Computed values

When TaPaO5 [C2/c] is calculated with r²SCAN, the electron band mass is 1.10 m_0.
We ran r2SCAN+rVV10 on C14H10ClN3Pt [C2/c] and found that its electron band mass is 4.70 m_0.
When CeFeF6 [Fm-3m] is calculated with r2SCAN+U, the electron band mass is 11.00 m_0.
When K2TeO3 [P-3] is calculated with r²SCAN, the electron band mass is 1.20 m_0.
We ran r²SCAN on K2Rb3CsF6 [C2/m] and found that its electron band mass is 0.49 m_0.
We ran r2SCAN+rVV10 on LiFr2SbCl6 [Fm-3m] and found that its electron band mass is 0.74 m_0.
We ran r²SCAN on BeLi6O4 [P6_3mc] and found that its electron band mass is 1.00 m_0.
When GaLi3P2 [Ibam] is calculated with r²SCAN, the electron band mass is 0.38 m_0.
We ran r2SCAN+rVV10 on C16H20MnN6O8 [P-1] and found that its electron band mass is 3.10 m_0.
We ran r2SCAN+U on MnTl2F5 [P4/mmm] and found that its electron band mass is 2.20 m_0.
We ran r²SCAN on KNaAl2O9As2 [Pnma] and found that its electron band mass is 0.49 m_0.
We ran r²SCAN on CuTa2(P2O7)3 [P21/c] and found that its electron band mass is 16.00 m_0.
When PuTh3Sr3N8 [R-3m] is calculated with r²SCAN, the electron band mass is 6.20 m_0.
When ordered Cd0.5Zn0.5O [Cm] is calculated with r²SCAN, the electron band mass is 0.13 m_0.
When K2Mg2Si2O7 [P-31m] is calculated with r²SCAN, the electron band mass is 0.43 m_0.
We ran r2SCAN+U+rVV10 on MnSnI4 [C2/m] and found that its electron band mass is 0.52 m_0.
We ran r2SCAN+rVV10 on AuAgLi2I4 [I-42m] and found that its electron band mass is 0.28 m_0.
When AgLa2F8 [C2/m] is calculated with r²SCAN, the electron band mass is 12.00 m_0.
When Re4Si7 [Cm] is calculated with r²SCAN, the electron band mass is 0.46 m_0.
We ran r2SCAN+rVV10 on InF4 [C2/m] and found that its electron band mass is 4.20 m_0.
When CsGaSiO4 [P63] is calculated with r²SCAN, the electron band mass is 0.45 m_0.
When Al2NiTeO6 [C2/c] is calculated with r2SCAN+U, the electron band mass is 1.80 m_0.
When C13H21NaO4 [P1] is calculated with r2SCAN+rVV10, the electron band mass is 3.30 m_0.
When KGdSe2O8 [P-3m1] is calculated with r²SCAN, the electron band mass is 0.70 m_0.